Calculated properties

Crystal, Space group, Method, Remark, "E_mix (ref. TiTe₂ and TiSe₂, both P-3m1) [meV/atom]"
TiTeSe, Cm, DFT (LDA), doubtful: it includes the strain energy of another functional's geometry, 8.702